Calculated properties

At the r2SCAN level, γ-barium aluminum pentafluoride (P2₁) shows a bulk modulus divided by modulus of rigidity of 2.44, a longitudinal speed of sound of 4.52 km s⁻¹, a transverse elastic wave velocity vt of 2.32 km s⁻¹, an average sound velocity of 2.60 km s⁻¹, a Debye temperature θD of 326 K and a theoretical minimum κL of 0.90 W m⁻¹ K⁻¹.
At the r2SCAN level, YFe₄Al (F-43m) (remark: metallic, and in good metals electrons carry most of the heat) shows a bulk modulus divided by modulus of rigidity of 1.81, a longitudinal speed of sound of 4.74 km s⁻¹, a transverse elastic wave velocity vt of 2.67 km s⁻¹, an average sound velocity of 2.97 km s⁻¹, a Debye temperature θD of 359 K and a theoretical minimum κL of 0.92 W m⁻¹ K⁻¹.
According to r2SCAN, CaPdPtGe₂ (P4/nmm) (remark: metallic, and in good metals electrons carry most of the heat) has a bulk modulus divided by modulus of rigidity of 4.16, a longitudinal speed of sound of 4.13 km s⁻¹, a transverse elastic wave velocity vt of 1.76 km s⁻¹, an average sound velocity of 1.99 km s⁻¹, a Debye temperature θD of 223 K and a theoretical minimum κL of 0.60 W m⁻¹ K⁻¹.
According to r2SCAN, Ca2ScGaS5 (Cmc21) has a bulk modulus divided by modulus of rigidity of 1.77, a longitudinal speed of sound of 5.55 km s⁻¹, a transverse elastic wave velocity vt of 3.16 km s⁻¹, an average sound velocity of 3.51 km s⁻¹, a Debye temperature θD of 378 K and a theoretical minimum κL of 0.86 W m⁻¹ K⁻¹.
According to r2SCAN+rVV10, CaSb2S4 (C2) has a bulk modulus divided by modulus of rigidity of 3.12, a longitudinal speed of sound of 3.31 km s⁻¹, a transverse elastic wave velocity vt of 1.57 km s⁻¹, an average sound velocity of 1.77 km s⁻¹, a Debye temperature θD of 179 K and a theoretical minimum κL of 0.42 W m⁻¹ K⁻¹.
At the r2SCAN level, LuTa₇O₁₉ (P-6c2) shows a bulk modulus divided by modulus of rigidity of 3.40, a longitudinal speed of sound of 5.67 km s⁻¹, a transverse elastic wave velocity vt of 2.61 km s⁻¹, an average sound velocity of 2.94 km s⁻¹, a Debye temperature θD of 379 K and a theoretical minimum κL of 1.1 W m⁻¹ K⁻¹.
At the r2SCAN level, Dy2Rh3Si5 (C2/c) (remark: metallic, and in good metals electrons carry most of the heat) shows a bulk modulus divided by modulus of rigidity of 2.15, a longitudinal speed of sound of 5.71 km s⁻¹, a transverse elastic wave velocity vt of 3.06 km s⁻¹, an average sound velocity of 3.42 km s⁻¹, a Debye temperature θD of 402 K and a theoretical minimum κL of 1.0 W m⁻¹ K⁻¹.
According to r2SCAN+U, marsturite (NaCaMn₃Si₅O₁₄(OH)) has a bulk modulus divided by modulus of rigidity of 1.99, a longitudinal speed of sound of 7.10 km s⁻¹, a transverse elastic wave velocity vt of 3.90 km s⁻¹, an average sound velocity of 4.34 km s⁻¹, a Debye temperature θD of 578 K and a theoretical minimum κL of 1.7 W m⁻¹ K⁻¹.
According to r2SCAN, Ca₃Co₄Si₄ (I-43m) (remark: metallic, and in good metals electrons carry most of the heat) has a bulk modulus divided by modulus of rigidity of 1.82, a longitudinal speed of sound of 6.71 km s⁻¹, a transverse elastic wave velocity vt of 3.78 km s⁻¹, an average sound velocity of 4.20 km s⁻¹, a Debye temperature θD of 495 K and a theoretical minimum κL of 1.2 W m⁻¹ K⁻¹.
At the r2SCAN+rVV10 level, Cu₂ZnGeTe₄ (I-4) shows a bulk modulus divided by modulus of rigidity of 2.12, a longitudinal speed of sound of 3.93 km s⁻¹, a transverse elastic wave velocity vt of 2.12 km s⁻¹, an average sound velocity of 2.36 km s⁻¹, a Debye temperature θD of 235 K and a theoretical minimum κL of 0.51 W m⁻¹ K⁻¹.
At the r2SCAN+rVV10 level, BaSrCa₂S₄ (Imma) shows a bulk modulus divided by modulus of rigidity of 1.58, a longitudinal speed of sound of 5.48 km s⁻¹, a transverse elastic wave velocity vt of 3.21 km s⁻¹, an average sound velocity of 3.56 km s⁻¹, a Debye temperature θD of 357 K and a theoretical minimum κL of 0.75 W m⁻¹ K⁻¹.
At the r2SCAN+rVV10 level, C₆H₁₄O₉ (C2/c) shows a bulk modulus divided by modulus of rigidity of 2.19, a longitudinal speed of sound of 4.35 km s⁻¹, a transverse elastic wave velocity vt of 2.32 km s⁻¹, an average sound velocity of 2.59 km s⁻¹, a Debye temperature θD of 389 K and a theoretical minimum κL of 1.3 W m⁻¹ K⁻¹.
According to r2SCAN, NdRh₂Ge₂ (I4/mmm) (remark: metallic, and in good metals electrons carry most of the heat) has a bulk modulus divided by modulus of rigidity of 1.87, a longitudinal speed of sound of 5.05 km s⁻¹, a transverse elastic wave velocity vt of 2.82 km s⁻¹, an average sound velocity of 3.14 km s⁻¹, a Debye temperature θD of 356 K and a theoretical minimum κL of 0.86 W m⁻¹ K⁻¹.
According to r2SCAN, pyrochlore Y₂Pt₂O₇ has a bulk modulus divided by modulus of rigidity of 2.05, a longitudinal speed of sound of 6.39 km s⁻¹, a transverse elastic wave velocity vt of 3.48 km s⁻¹, an average sound velocity of 3.88 km s⁻¹, a Debye temperature θD of 504 K and a theoretical minimum κL of 1.4 W m⁻¹ K⁻¹.
According to r2SCAN, Cu₆GaSi (P-6m2) (remark: metallic, and in good metals electrons carry most of the heat) has a bulk modulus divided by modulus of rigidity of 2.77, a longitudinal speed of sound of 5.27 km s⁻¹, a transverse elastic wave velocity vt of 2.60 km s⁻¹, an average sound velocity of 2.92 km s⁻¹, a Debye temperature θD of 381 K and a theoretical minimum κL of 1.1 W m⁻¹ K⁻¹.
At the r2SCAN level, Zr₃RhN (Cmcm) (remark: metallic, and in good metals electrons carry most of the heat) shows a bulk modulus divided by modulus of rigidity of 2.25, a longitudinal speed of sound of 5.95 km s⁻¹, a transverse elastic wave velocity vt of 3.14 km s⁻¹, an average sound velocity of 3.52 km s⁻¹, a Debye temperature θD of 408 K and a theoretical minimum κL of 1.0 W m⁻¹ K⁻¹.
According to r2SCAN, Ba₃In₂TeO₉ (Immm) has a bulk modulus divided by modulus of rigidity of 1.77, a longitudinal speed of sound of 5.81 km s⁻¹, a transverse elastic wave velocity vt of 3.29 km s⁻¹, an average sound velocity of 3.66 km s⁻¹, a Debye temperature θD of 447 K and a theoretical minimum κL of 1.2 W m⁻¹ K⁻¹.
According to r2SCAN, BaCu6P4 (I4/mmm) (remark: metallic, and in good metals electrons carry most of the heat) has a bulk modulus divided by modulus of rigidity of 2.31, a longitudinal speed of sound of 4.92 km s⁻¹, a transverse elastic wave velocity vt of 2.58 km s⁻¹, an average sound velocity of 2.88 km s⁻¹, a Debye temperature θD of 340 K and a theoretical minimum κL of 0.88 W m⁻¹ K⁻¹.
At the r2SCAN level, NbWMo (I4mm) (remark: metallic, and in good metals electrons carry most of the heat) shows a bulk modulus divided by modulus of rigidity of 2.24, a longitudinal speed of sound of 5.68 km s⁻¹, a transverse elastic wave velocity vt of 3.00 km s⁻¹, an average sound velocity of 3.36 km s⁻¹, a Debye temperature θD of 393 K and a theoretical minimum κL of 1.0 W m⁻¹ K⁻¹.
At the r2SCAN level, YHfNi₂Al₄ (Amm2) (remark: metallic, and in good metals electrons carry most of the heat) shows a bulk modulus divided by modulus of rigidity of 1.53, a longitudinal speed of sound of 6.02 km s⁻¹, a transverse elastic wave velocity vt of 3.56 km s⁻¹, an average sound velocity of 3.95 km s⁻¹, a Debye temperature θD of 463 K and a theoretical minimum κL of 1.1 W m⁻¹ K⁻¹.
At the r2SCAN level, FeB₄ (iron tetraboride) (Immm) (remark: metallic, and in good metals electrons carry most of the heat) shows a bulk modulus divided by modulus of rigidity of 1.29, a longitudinal speed of sound of 11.3 km s⁻¹, a transverse elastic wave velocity vt of 6.95 km s⁻¹, an average sound velocity of 7.66 km s⁻¹, a Debye temperature θD of 1181 K and a theoretical minimum κL of 3.8 W m⁻¹ K⁻¹.
According to r2SCAN, HfTi3Zn4 (P4/mmm) (remark: metallic, and in good metals electrons carry most of the heat) has a bulk modulus divided by modulus of rigidity of 2.09, a longitudinal speed of sound of 5.10 km s⁻¹, a transverse elastic wave velocity vt of 2.76 km s⁻¹, an average sound velocity of 3.08 km s⁻¹, a Debye temperature θD of 365 K and a theoretical minimum κL of 0.94 W m⁻¹ K⁻¹.
At the r2SCAN+rVV10 level, K₂Ti(OH)₆ (R-3) shows a bulk modulus divided by modulus of rigidity of 2.79, a longitudinal speed of sound of 4.28 km s⁻¹, a transverse elastic wave velocity vt of 2.11 km s⁻¹, an average sound velocity of 2.37 km s⁻¹, a Debye temperature θD of 316 K and a theoretical minimum κL of 0.95 W m⁻¹ K⁻¹.
At the r2SCAN level, Nb₃Mo₃Si₂ (R32) (remark: metallic, and in good metals electrons carry most of the heat) shows a bulk modulus divided by modulus of rigidity of 1.83, a longitudinal speed of sound of 6.86 km s⁻¹, a transverse elastic wave velocity vt of 3.86 km s⁻¹, an average sound velocity of 4.29 km s⁻¹, a Debye temperature θD of 512 K and a theoretical minimum κL of 1.3 W m⁻¹ K⁻¹.